The reaction C3H7Cl2Si* + H* → C3H8 + Cl2Si* at a full inhibitor layer of trichloro(propyl)silane (bound by Si(nPr)Cl3 + H* → SiC3H7Cl2* + HCl; 2.5 per nm²) on amorphous HfO$_2$ with 6.7 OH/nm² (1.19 nm² cell) was studied in transition-state theory on rev-vdW-DF2//r²SCAN+rVV10 (remark: r2SCAN+rVV10 missed its lab check on layers' densities and losses; a lower path may exist; one patch of a glass that a learned potential made; with estimated vibrations), where its base-10 logarithm of the forward rate constant in s⁻¹ at 250 °C equals -8.9.
Within transition-state theory on rev-vdW-DF2//r²SCAN+rVV10, the reaction CHO2* + H* → H2 + CO2* at a full inhibitor layer of HCOOH (bound by HCOOH + OH* → CHO2* + H2O; 4.5 per nm²) on amorphous Al$_2$O$_3$ with 7.2 OH/nm² (1.11 nm² cell) (remark: r2SCAN+rVV10 missed its lab check on layers' densities and losses; one patch of a glass that a learned potential made; the initial surface has a lower form; the slab has a lower form; with estimated vibrations) is found to have a base-10 logarithm of the forward rate constant in s⁻¹ at 250 °C of -3.2.